Simulation summary

With RPBE//rev-vdW-DF2, we obtain for (CH3)3CN* + O* → CH3C(CH2)(CH3)N* + OH* on Mo(321) a barrier height from the separately adsorbed reactants of 1.71 eV.